ZrRuAl intermetallic (Cmcm, #63) by GGA-PBEsol -> bulk modulus 166 GPa
LuYTl2Te3S (Pm, #6) by PET-MAD-S 1.6 (machine-learned potential) -> bulk modulus 31 GPa
ordered AlP0.75As0.25 (P3m1, #156) by GGA-PBEsol -> bulk modulus 83 GPa
ZrV3Ru4 intermetallic (Im-3m, #229) by SevenNet-0 (machine-learned potential) -> bulk modulus 208 GPa
InAsO4 (Cmmm, #65) by SevenNet-0 (machine-learned potential) -> bulk modulus 175 GPa
scandium cobalt nickel boride Sc2CoNi5B4 (Cmmm, #65) by GGA-PBEsol -> bulk modulus 227 GPa
magnesium ruthenium arsenide MgRuAs (P4/nmm, #129) by GGA-PBEsol -> bulk modulus 110 GPa
TaNb2Pt3Al6 intermetallic (Cmmm, #65) by PET-OMat-S (machine-learned potential) -> bulk modulus 159 GPa